* O vacancy with added NH near the interface of SiO2 on relaxed Si0.25Ge0.75(001), z = 0.0 Å into amorphous SiO2, with z = 0 at interface 1: HISS (remark: one site in one model; shallow levels aren't counted) stable charge state across the Si0.25Ge0.75 band gap 0.00 e
* vacancy-compensated Ba-doped Pca2₁ Hf0.5Zr0.5O2, Ba on 3.12% of cation sites and vacancies on 1.56% of O sites, (001) layer under equibiaxial strain of +3%, one Zr16Hf15BaO63 special quasi-random cell, domain-wall-free switching through Pbcm with oxygen displaced across the cation layers: HSE06 on r2SCAN+rVV10 geometries (remark: not checked against measurements) barrier height for polarization switching 198.2 meV per formula unit